DFT results

amorphous 3:1:2 indium-gallium-zinc oxide, O atom (bonded to 3 In and 1 Ga; 2.83 Å from the defect) at an O vacancy holding two H (charge 0; as two H on metals; the missing O was bonded to 1 In and 2 Zn; nearest metals Zn at 2.0 Å, In at 2.0 Å, Zn at 2.3 Å, In at 3.2 Å and Ga at 3.5 Å) | HSE06 on r2SCAN geometries (remark: such values missed their lab check; a learned potential made the glass) | quadrupole coupling C_Q of ¹⁷O 3.09 MHz
θ_O = 0.5 ML on Mo(110), threefold hollow sites, (2×1), band of the S-H stretch of SH bonded to three Mo (one mode per cell) at the reacting site after the step H2S → SH* + H* (H2S dissociates at a bond to H), 1.1 nm² cell | GGA-PBEsol (remark: the product may have lower forms) | mean length of the stretching bonds 1.379 Å
HfZrO4 in Pc, C on O's site next to interstitial H, on the O site with 2 Hf + 1 Zr neighbours at a mean 2.11 Å, net spin 1 μB at charge +2 and 0 μB at charge +1, in a metastable form at charge +1 | HSE (remark: it has rearranged away from the named sites; one charge is never the lowest (negative U); such values missed their lab check) | relaxation energy (charge +2, from the geometry of charge +1) 1.10 eV | Huang Rhys factor (charge +2, from the geometry of charge +1) 23 | effective phonon energy (charge +2, along the +2/+1 configuration coordinate) 41 meV | relaxation energy (charge +1, from the geometry of charge +2) 1.10 eV | Huang Rhys factor (charge +1, from the geometry of charge +2) 25 | effective phonon energy (charge +1, along the +2/+1 configuration coordinate) 38 meV
the gas-phase protolysis BCl3 + (CH3)3CNH2 → BCl2NHC(CH3)3 + HCl | transition-state theory with Eckart tunneling on PBE0-D3(BJ)//ωB97X-D3(BJ) (remark: the same calculation in ωB97M-V missed its lab check on rates) | log10 of the rate constant in cm³ molecule⁻¹ s⁻¹ (100 °C, high-pressure limit) -14.2 | log10 of the rate constant in cm³ molecule⁻¹ s⁻¹ (200 °C, high-pressure limit) -14.3 | log10 of the rate constant in cm³ molecule⁻¹ s⁻¹ (300 °C, high-pressure limit) -14.4 | log10 of the rate constant in cm³ molecule⁻¹ s⁻¹ (400 °C, high-pressure limit) -14.4
alpha-alumina in R-3c, Ag interstitial (Agᵢ), in its lowest form at each charge | DD-r2SCAN (remark: the same atoms are lower as another defect; not checked against measurements) | transition level above valence band (+2/+1) 2.88 eV | pressure coefficient of the transition level's height above the valence band (+2/+1) -3 meV/GPa | pressure coefficient of the transition level's depth below the conduction band (+2/+1) 53 meV/GPa
Mg substituting for Ni at the Σ3 (111)[1-10] symmetric tilt grain boundary in CsCl-type NiAl, 1.76 solute atoms per nm² | r2SCAN + Landauer transport (remark: this method missed its lab check on pure metals' clean boundaries; may not be converged) | specific resistance added to the clean boundary's 0.053 fΩ m² | specific resistance 0.752 fΩ m² | mean electron reflection probability 44.8 % | Landauer conductance per area 0.5960 ×10¹⁵ S/m²
Si₀.₅Ge₀.₅(100)-(2×1):Cl surface with one Cl bonded to each dimer atom, one impact of a neutral 25 eV Kr atom, incident along the normal, aimed at a point 0.1 Å from the highest Si atom, on a line that passes 0.64 Å from Cl 1.9 Å above the top and 0.10 Å from Si at the top, slab at 0 K, depths below the host's highest atom, negative above it | r2SCAN molecular dynamics (remark: one trajectory, not a mean) | kinetic energy of the projectile (at 1.3 fs) 25.02 eV | kinetic energy of the projectile (at 9.8 fs) 24.96 eV | kinetic energy of the projectile (at 18.5 fs) 24.08 eV | kinetic energy of the projectile (at 27.5 fs) 19.03 eV | kinetic energy of the projectile (at 33.7 fs) 12.48 eV | kinetic energy of the projectile (at 40.4 fs) 7.69 eV
monoclinic hafnium oxide in P2₁/c, Nb–Si complex (Nb_Hf–Si_Hf), charge 0, C1 symmetry | PBEsol at r2SCAN's lattice | mean distance from Si to 3 O neighbours (for the defect's Si) 1.681 Å
bare RuAl(110), ordered monolayer of the thiol C6H5F9S (R-SH → RS* + ½ H2, R = 1H,1H,2H,2H-perfluorohexyl), 3.19 molecules per nm², 2 per cell | optB88-vdW on rev-vdW-DF2 geometries (remark: not checked against measurements; r2SCAN+rVV10's magnetism here may be an artefact; noisy by about 0.05 eV) | work function of the uncoated surface 4.92 eV
decomposition of MoOBr* into MoO* and Br* over the Mo/Si-terminated (110) facet of MoSi₂ in its tetragonal phase | r2SCAN+rVV10//rev-vdW-DF2 (remark: this method puts whole depositions too far uphill) | reaction energy (each species adsorbed separately) 1.37 eV
monoclinic zirconia, Mn at the Zr position (Mn_Zr), net spin 1 μB at charge +2 and 2 μB at charge +1 | r²SCAN (remark: the spin is unsure; may be a broken-symmetry spin state; one charge would lose its carrier to a band; the host itself traps this carrier about as well; this method missed its lab check) | transition level above valence band (+2/+1) -0.19 eV | transition level below conduction band (+2/+1) 4.34 eV
hydroxylated α-cristobalite SiO₂(101) (single silanols, 4.9 OH/nm²), reaction O-H* + Ta(NtBu)(NEtMe)3 → O-Ta(NtBu)(NEtMe)2* + HNEtMe (first ligand exchange), 1.63 nm² cell | rev-vdW-DF2//r2SCAN+rVV10 (remark: not checked against measurements) | adsorption energy before reaction (negative if bound) -1.12 eV | reaction energy (from the separated reactants to the separated products) -1.35 eV | reaction energy (from the separated reactants to the separated products, at the best site found) -1.56 eV | reaction energy (from the separated reactants to the adsorbed products, before desorption) -1.73 eV | desorption energy of the gaseous product 0.38 eV
Ge(100)-(2×1), with one H on each dimer atom, C atom (in C2H6Al; bonded to 3 H and Al; one of 2 alike) of the adsorbed product of the step Ge-H* + AlMe3 → Ge-AlMe2* + CH4, coverage 0.78 per nm² | HSE06 ΔSCF on r2SCAN+rVV10 geometries (remark: not checked against measurements; the product may have lower forms) | core-level C 1s binding-energy shift (relative to C bonded to 3 H and Al in gaseous AlMe3) -0.93 eV
one O atom on suspended monolayer hexagonal BN with a tetravacancy of one N and its three bonded neighbours, where it lands | HSE06-D3(BJ) on r2SCAN+rVV10 geometries (remark: bonds of the sheet break open) | calculated gap between the filled and empty levels at Γ (in a periodic sheet of 68 atoms) 2.59 eV
elementary step *CH₃CH₂CH₂ → *CH₃CHCH₂ + *H on the Si/Ti-terminated (131) facet of TiSi₂ (C54 structure, a < b < c) | optB88-vdW//rev-vdW-DF2 (remark: not checked against measurements) | reaction energy (each species adsorbed separately) 0.22 eV
PtAl2 in Fm-3m, free-standing 1.25 nm thick (110) film, 6 atomic layers | PBEsol on rescaled r2SCAN geometries (remark: this method missed its lab check on elements' work functions) | work function 4.61 eV